DFT results

RPBE on r²SCAN+rVV10 geometries gives an MFM capacitor at V = 0 (film: Pca21 Hf0.5Zr0.5O2 (001), both electrodes: W (110)) (8-cation-layer monodomain film, cation-ordered, biaxially strained by +2%, sharp interfaces, bcc W electrodes strained to the film lattice, P referenced to cubic fluorite) (remark: the same calculation in r2SCAN+rVV10 missed its lab check; includes any change in the interface's bonding) a change in the electron barrier on polarization switching (pointing away from the electrode minus toward it) of -0.32 eV.
RPBE on r²SCAN+rVV10 geometries predicts that a shorted capacitor of polar (Pca21) Hf0.5Zr0.5O2 (001) between Mo(110) electrodes (8 cation planes thick, ordered alloy, bcc Mo strained to fit the film, abrupt single-domain model, polarization counted from cubic fluorite, with Nb in place of all the outermost cations and 1/2 O added for each outermost cation at its top interface, at the bottom electrode) (remark: the same calculation in r2SCAN+rVV10 missed its lab check; includes any change in the interface's bonding) has a change in the electron barrier on polarization switching (pointing away from the electrode minus toward it) of 0.19 eV.
PBEsol on r²SCAN+rVV10 geometries gives an MFM capacitor at V = 0 (film: Pca21 Hf0.5Zr0.5O2 (111), both electrodes: Ru (0001)) (6 cation planes thick, ordered alloy, hcp Ru strained to fit the film, abrupt single-domain model, polarization counted from cubic fluorite, with 1/4 O added for each outermost cation at its top interface, at the bottom electrode) (remark: the same calculation in r2SCAN+rVV10 missed its lab check; includes any change in the interface's bonding) a change in the electron barrier on polarization switching (pointing away from the electrode minus toward it) of -0.17 eV.
r²SCAN+rVV10 gives a w-AlN(0001) capacitor (W(110) electrodes, shorted, V = 0) (6-cation-layer monodomain film, abrupt interfaces, body-centered cubic tungsten strained to match) (remark: this method missed its lab check; the film is so thin that its interfaces distort its middle; includes any change in the interface's bonding) a change in the electron barrier on polarization switching (pointing away from the electrode minus toward it) of -0.88 eV, a change in the electron barrier on polarization switching (pointing away from the electrode minus toward it, scaled to a thick film) of -0.85 eV and an effective screening length of -0.028 Å.
TASK on r²SCAN+rVV10 geometries predicts that ferroelectric orthorhombic (Pca2_1) Hf0.5Zr0.5O2(001) sandwiched between short-circuited Si-terminated CoSi2(001) electrodes (cation-ordered alloy, 10 cation planes thick, fluorite-structured CoSi2 coherently strained to the film, sharp interfaces, no domain walls, polarization with respect to cubic fluorite) (remark: the same calculation in r2SCAN+rVV10 missed its lab check; the electrode is strained by up to 5.1%; includes any change in the interface's bonding) has a change in the electron barrier on polarization switching (pointing away from the electrode minus toward it) of 0.01 eV.
PBEsol on r²SCAN+rVV10 geometries gives a w-Al0.67Sc0.33N(0001) capacitor (Al(111) electrodes, shorted, V = 0) (8 cation planes thick, ordered alloy with zigzag chains of the rarer cation, fcc Al strained to fit the film, abrupt single-domain model, with 1/3 F added for each outermost cation at its top interface, at the top electrode) (remark: the same calculation in r2SCAN+rVV10 missed its lab check; an electrode reconstructed; includes any change in the interface's bonding) a change in the electron barrier on polarization switching (pointing away from the electrode minus toward it) of 0.91 eV.
PBEsol with a finer k-mesh on r²SCAN+rVV10 geometries gives a shorted capacitor of polar (Pca21) Hf0.5Zr0.5O2 (001) between Ir(110) electrodes (8 cation planes thick, ordered alloy, fcc Ir strained to fit the film, abrupt single-domain model, polarization counted from cubic fluorite) (remark: the same calculation in r2SCAN+rVV10 missed its lab check; includes any change in the interface's bonding) a change in the electron barrier on polarization switching (pointing away from the electrode minus toward it) of -0.09 eV.
r²SCAN+rVV10 predicts that a w-ZnO(0001) capacitor (Al(111) electrodes, shorted, V = 0) (8 cation planes thick, fcc Al strained to fit the film, single domain) (remark: this method missed its lab check; an electrode reconstructed; an interface reacted; sensitive to the k-mesh; carriers spilled into the film in r2SCAN+rVV10, so barriers and fields reflect a pinned band edge, not the interface; includes any change in the interface's bonding) has a change in the electron barrier on polarization switching (pointing away from the electrode minus toward it) of -0.13 eV, a change in the electron barrier on polarization switching (pointing away from the electrode minus toward it, scaled to a thick film) of -0.13 eV and an effective screening length of -0.007 Å.